DFT results

According to ωB97X-D3(BJ), the reactant adduct in the vapor-phase protolysis step RhClI2 + HI → RhI3 + HCl (total electron spin 0) has a Hirshfeld partial charge summed over the first reactant's atoms of -0.23 e.